Computed values

rev-vdW-DF2 run on bare Pt(111), ordered monolayer of the sulfonic acid C4H10O3S (R-SO3H → RSO3* + ½ H2, R = butyl), 5 molecules per nm², 1 per cell (remark: this kind of calculation missed its lab check; includes a rearrangement of the surface) finished: z_max(molecules) − z_max(uncoated surface), excluding H atoms = 7.4 Å
rev-vdW-DF2 run on bare GaN(10-10) surface, ordered monolayer of C6H6O (R-OH → RO* + H*, R = phenyl, H* on a surface anion), 3.04 molecules per nm², 1 per cell (remark: this kind of calculation missed its lab check) finished: z_max(molecules) − z_max(uncoated surface), excluding H atoms = 3.8 Å
rev-vdW-DF2 run on uncoated beta-Ga2O3(010), ordered monolayer of the carboxylic acid C9H18O2 (R-COOH → RCOO* + H*, R = octyl, H* on a surface anion), 4.37 molecules per nm², 3 per cell (remark: this kind of calculation missed its lab check) finished: z_max(molecules) − z_max(uncoated surface), excluding H atoms = 10.1 Å
rev-vdW-DF2 run on bare MgO(100) surface, ordered monolayer of the phosphonic acid C6H7O3P (R-PO(OH)2 → RPO3H* + H*, R = phenyl, H* on a surface anion), 3.79 molecules per nm², 2 per cell (remark: this kind of calculation missed its lab check; protons moved, so the layer isn't quite the equation's product; the molecules pull a cation off the surface, and may etch it) finished: z_max(molecules) − z_max(uncoated surface), excluding H atoms = 7.2 Å
rev-vdW-DF2 run on bare Rh(111), ordered monolayer of the phosphonic acid C8H19O3P (R-PO(OH)2 → RPO3* + H2, R = octyl), 4.6 molecules per nm², 2 per cell (remark: this kind of calculation missed its lab check) finished: z_max(molecules) − z_max(uncoated surface), excluding H atoms = 11.2 Å
rev-vdW-DF2 run on bare CoSi2(111), ending in a Si-Co-Si trilayer, ordered monolayer of the phosphonic acid C6H7O3P (R-PO(OH)2 → RPO3H* + ½ H2, R = phenyl), 3.28 molecules per nm², 2 per cell (remark: this kind of calculation missed its lab check; a proton has passed between the heads, so the equation gives their average form) finished: z_max(molecules) − z_max(uncoated surface), excluding H atoms = 6.1 Å
rev-vdW-DF2 run on bare Al(111) surface, ordered monolayer of the phosphonic acid C10H6F17O3P (R-PO(OH)2 → RPO3H* + ½ H2, R = 1H,1H,2H,2H-perfluorodecyl), 2.42 molecules per nm², 1 per cell (remark: this kind of calculation missed its lab check) finished: z_max(molecules) − z_max(uncoated surface), excluding H atoms = 11.6 Å
rev-vdW-DF2 run on bare tetragonal SrTiO3(001), TiO2-ended, ordered monolayer of the sulfonic acid C8H18O3S (R-SO3H → RSO3* + H*, R = octyl, H* on a surface anion), 2.2 molecules per nm², 2 per cell (remark: this kind of calculation missed its lab check) finished: z_max(molecules) − z_max(uncoated surface), excluding H atoms = 6.8 Å